First-principles data

At the r²SCAN+rVV10 level, a surface O atom (bonded to Si, and to Si of the adsorbate; level with the adsorbate-free surface's top heavy atom) beside the adsorbed product of the step O-H* + SiH2I2 → O-SiH2I* + HI on α-cristobalite SiO2(101) with 4.9 Q³ silanols/nm² (surface concentration Γ = 0.61 nm⁻²) (remark: the product may have lower forms) shows a bonded O–Si distance of 1.61 angstrom and a bond length between surface O and adsorbate Si of 1.61 angstrom.